Crystal, Symmetry, System, Method, Result
YNi6Ge6, P6/mmm, "(10-11) surface, 7.7 Å film", r²SCAN+rVV10, electron work function 4.72 eV
Ta2WMn, Fm-3m, -, r2SCAN meta-GGA, unit-cell edge length a 6.293 angstrom
Cs2CaCdI6, P-3m1, "(10-10) face, film 21.4 angstroms in thickness", TASK, valence band maximum below the vacuum level 5.87 eV
Ti2Co3Al2, R3m, -, PET-OMat-S (machine-learned potential), bulk modulus B 127 GPa